Simulation summary

transition-state theory on r2SCAN+rVV10 predicts that a stepped W(110) surface with a single Ta adatom at a close-packed step (remark: this method missed its lab check on barriers; the slab's magnetism may be an artefact; the prefactor is assumed, and may be tenfold off) has a rate per path of descending the step by exchange (25 °C) of 1.3e-12 s⁻¹, a rate per path of descending the step by exchange (100 °C) of 9.1e-08 s⁻¹, a rate per path of descending the step by exchange (250 °C) of 0.029 s⁻¹ and a rate per path of descending the step by exchange (400 °C) of 33 s⁻¹. r2SCAN+rVV10 predicts that ZrO₂ with the monoclinic P21/c structure and dual cation substitution by Al (12.5%) and Mo (6.25%) (unstressed, disorder represented by a single Zr₂₆Al₄Mo₂O₆₄ quasirandom cell) (remark: the monoclinic phase is strongly distorted) has a monoclinic angle of 98.3 degrees and a volume per cation site of 34.28 Å³. r2SCAN on HSE06 geometries gives Ti on Si's site next to a vacancy of N in β-Si3N4 in P63/m (charge -2, spin 1/2, on the N site with 3 Si at a mean 1.74 Å, about Cs symmetry, nucleus: Si with 4 N at 1.67 to 1.76 Å, 3.2 Å from the atom with the most spin, mean of 2 alike) (remark: the isotropic part lacks core polarization) an isotropic ²⁹Si hyperfine coupling a of -5.56 MHz and an axial ²⁹Si hyperfine coupling b (A∥ = a + 2b) of -0.47 MHz. CCSD(T)//PBE0-D3(BJ) predicts that the gas-phase reaction ZrCp2Me2 + H2O → ZrCp2Me(OH) + CH4 (remark: not checked against measurements; the barrier from the reactants' complex may be much higher) has an activation enthalpy at 298 K (one step, from separated reactants) of 23.2 kJ/mol.